gaseous Mo(O2CH), name: (formato)molybdenum; binary-encounter-Bethe (BEB) theory on G0W0 levels//ωB97X-D3(BJ) (remark: not checked against measurements); electron-impact ionisation rate coefficient for Maxwellian electrons at kT = 2 eV 7.6e-16 m³/s; electron-impact ionisation rate coefficient for Maxwellian electrons at kT = 3 eV 4.5e-15 m³/s; electron-impact ionisation rate coefficient for Maxwellian electrons at kT = 5 eV 2.2e-14 m³/s; electron-impact ionisation rate coefficient for Maxwellian electrons at kT = 10 eV 9.4e-14 m³/s
gaseous BHI, name: hydridoiodoboron; binary-encounter-Bethe (BEB) theory on G0W0 levels//ωB97X-D3(BJ) (remark: not checked against measurements); electron-impact ionisation rate coefficient for Maxwellian electrons at kT = 2 eV 4.2e-16 m³/s; electron-impact ionisation rate coefficient for Maxwellian electrons at kT = 3 eV 2.9e-15 m³/s; electron-impact ionisation rate coefficient for Maxwellian electrons at kT = 5 eV 1.6e-14 m³/s; electron-impact ionisation rate coefficient for Maxwellian electrons at kT = 10 eV 7e-14 m³/s